DFT results

ZrTi3Si4 (Pmmm); r²SCAN; energy of formation: -0.52 eV per atom
cubic tungsten trioxide, under biaxial strain of +1% in the (001) plane; PBE; energy relative to the unstrained cell: 4.838 meV/atom; mean in-plane stress, positive in tension: 6.139 GPa